{"formula": "GeSb2STe3", "case": "2D sheet, uniaxial ΔL/L0 = +3% along the in-plane direction orthogonal to a shortest lattice vector", "xc": "r2SCAN", "mean NN distance [Å]": 2.832, "geometric thickness (center to center of the outermost atoms) [Å]": 10.85, "minimum first-shell distance around S [Å]": 2.622, "longest S bond length in the first coordination shell [Å]": 2.915, "in-plane transverse strain [%]": -1.212}
{"formula": "antimony arsenide (SbAs)", "sg": "R3m, No. 160", "case": "+3% shear deformation between [11-20] and [0001]", "xc": "r2SCAN", "mean NN distance [Å]": 2.723, "minimum first-shell distance around As [Å]": 2.723, "longest As bond length in the first coordination shell [Å]": 2.735}
{"formula": "BaSr2Sn3O6", "sg": "C2", "case": "on the lattice of BaSr2Co3O6", "xc": "LDA", "mean NN distance [Å]": 2.114, "average Sn-site bond length (4 nearest neighbors) [Å]": 2.052}
{"formula": "iron(II) chloride (FeCl2)", "case": "2D sheet", "xc": "PBEsol", "remark": "doubtful: the cells may be in different spin or electronic states, so their differences needn't come from the stated change", "mean NN distance [Å]": 2.422, "geometric thickness (center to center of the outermost atoms) [Å]": 2.804, "lattice parameter a [Å]": 3.421, "average Fe-site bond length (6 nearest neighbors) [Å]": 2.422}
{"formula": "AsP", "case": "2D sheet, strained -1.5% along both in-plane axes", "xc": "PBEsol", "mean NN distance [Å]": 2.284, "geometric thickness (center to center of the outermost atoms) [Å]": 2.398, "minimum first-shell distance around P [Å]": 2.202, "longest P bond length in the first coordination shell [Å]": 2.366}
{"formula": "LaVO3", "sg": "Imma", "case": "on the lattice of YVO3", "xc": "PBEsol", "mean NN distance [Å]": 2.012, "average La-site bond length (5 nearest neighbors) [Å]": 2.456}
{"formula": "LaYSc2O6", "sg": "P-3m1", "case": "+3.6% shear strain between [11-20] and [0001]", "xc": "PBEsol", "mean NN distance [Å]": 2.099, "minimum first-shell distance around O [Å]": 2.012, "longest O bond length in the first coordination shell [Å]": 2.105}
{"formula": "In2SeS", "case": "sheet, -1.2% biaxial strain in its plane", "xc": "PBEsol", "mean NN distance [Å]": 2.569, "geometric thickness (center to center of the outermost atoms) [Å]": 5.299, "minimum first-shell distance around In [Å]": 2.525, "longest In bond length in the first coordination shell [Å]": 2.773}